DFT results

r2SCAN gives tetragonal ZnSb2 in P4_12_12, no. 92 a shear modulus G of 25 GPa and a Young's modulus of 62 GPa.